DFT results

zinc-blende InP, I_P defect, charge +2
functional: DFT-r2SCAN
nearest-neighbor I–In distance (4 In atoms): 3.05 Å
k_stretch(I–In) for the 4 nearest In atoms: 1.4 eV/Å²